Simulation summary

Compound, Symmetry, Method, Result
LaYIr4, F-43m, r2SCAN, EFG Vzz (La) 0.00 ×10²¹ V/m²; EFG Vzz (Y) 0.00 ×10²¹ V/m²
Pb3TiO5, P2_1, r2SCAN, average Bader charge of Pb 1.32 e; average Bader charge of Ti 2.21 e; average Bader charge of O -1.23 e